Simulation summary

La2ThSe5 in Pnma by r2SCAN → K_0 62 GPa
PbGeTe2 in Pm by r2SCAN+rVV10 → ΔH_f -0.22 eV per atom